- NaAgO$_4$ (#10): PBEsol (remark: doubtful: the average over energy may be far from the value at the Fermi level itself, and can even change the other way) density of states within about 0.2 eV of the Fermi level 0.682 states/eV per atom